Calculated properties

| Formula | Space group | System | Method | Theoretical band gap [eV] |
|---|---|---|---|---|
| Pd3PtAl3Ge | R3 | +1.6% biaxial strain in the (0001) plane | r2SCAN | 0.00 |